| Formula | Space group | System | Functional | Remark | CBM effective mass [m₀] |
|---|---|---|---|---|---|
| monoclinic HfPtS12Zr4 | C2/m, No. 12 | - | MVS | - | 0.76 |
| orthorhombic AsCdPSr2 | Cmc21, No. 36 | - | MS0 | - | 0.17 |
| monoclinic AgCuLi10O8 | C2/m, No. 12 | - | GGA-PBEsol | doubtful: two programs disagree under PBEsol | 1.15 |
| tetragonal AsIMg4Se2 | I-4, No. 82 | - | r²SCAN | - | 0.20 |
| monoclinic As3Ge2Mg2P | C2, No. 5 | - | GLLB-SC | - | 0.14 |
| tetragonal Al2LiNaSe4 | I-4, No. 82 | - | rSCAN | - | 0.26 |
| tetragonal ordered InP0.4As0.6 | I-4m2, No. 119 | - | r²SCAN+D4 | - | 0.03 |
| Cd3SSeTe | Cc | - | r²SCAN+D4 | - | 0.11 |
| monoclinic SSb2Te2 | P2/m, No. 10 | - | r²SCAN+D3(BJ) | doubtful: the gap is so narrow that the bands may be inverted | 0.19 |
| rhombohedral AlB4Ca2Ga3O14 | R3, No. 146 | - | GGA-PBEsol | - | 0.61 |
| In2Ga2S3Se | - | sheet | r²SCAN | - | 0.23 |
| monoclinic H6LiNaO12Si4 | Cc, No. 9 | - | AK13 | - | 0.68 |
| orthorhombic AsAu2Cs4P | Amm2, No. 38 | - | TASK | - | 0.44 |
| monoclinic Cd2Cl8K2Pd | C2/m, No. 12 | - | EV93 | doubtful | 3.72 |
| orthorhombic Al3Ge2Mn3Si | Fmm2, No. 42 | - | r²SCAN | - | 1.02 |
| SnZnS2 | Cm | sheet, 2 layers | r²SCAN+D3(BJ)-ATM+SOC | - | 0.40 |
| triclinic GeS4Se4SiSn2 | P1, No. 1 | - | rev-vdW-DF2 | doubtful: the gap is so narrow that the bands may be inverted | 0.40 |
| monoclinic AgBaScSe3 | P21/m, No. 11 | - | r²SCAN | - | 0.55 |
| tetragonal BiCa2F | P4/nmm, No. 129 | - | r²SCAN | - | 0.90 |
| monoclinic BrCl3H8La4 | Pm, No. 6 | - | r²SCAN+D3(BJ) | - | 2.50 |
| BeAg2SiTe4 | I-4 | - | LAK | doubtful | 0.33 |
| orthorhombic Br2Cl2Cs2F2Ge | Fmmm, No. 69 | - | r²SCAN | - | 0.69 |
| trigonal Cl6Li2Te | P-31m, No. 162 | two-dimensional crystal, layer number N = 1 | HISS+SOC | - | 1.66 |
| orthorhombic Al2CaSe2Te2 | Cccm, No. 66 | - | r²SCAN | - | 0.44 |
| monoclinic CdHgSSe | Cm, No. 8 | - | r²SCAN | doubtful: the gap is so narrow that the bands may be inverted | 0.04 |
| SnZnSSe | P3m1 | - | TASK | - | 0.62 |
| tetragonal BrCdCl2Cs | P4/mmm, No. 123 | - | LAK | - | 0.26 |
| Al5PSb4 | R3m | - | r²SCAN | - | 0.18 |
| monoclinic rhodium(III) bromide | C2/m, No. 12 | two-dimensional crystal, 3-layer stack | HISS | - | 2.60 |
| monoclinic Mo3S2Se3Te | Cm, No. 8 | - | HSE06+D3(BJ) | doubtful | 0.58 |
| AgAlSiTe4 | I-4 | - | TASK | - | 0.54 |
| monoclinic HfS3SeZr | C2/m, No. 12 | two-dimensional crystal, 3-layer stack | HSEsol | - | 0.38 |